We ran hybrid DFT (HSE06) on SnGaSb (P-3m1) (+3% uniaxial strain along [1-100]) and found that its energy relative to the unstrained cell is 6.069 meV/atom and its uniaxial stress, positive in tension is 2.080 GPa.

When Rb2Ca2SbBi (P4mm) (+3% uniaxial strain along [100]) is calculated with DFT (PBEsol), the energy relative to the unstrained cell is 3.483 meV/atom and the uniaxial stress, positive in tension is 0.916 GPa.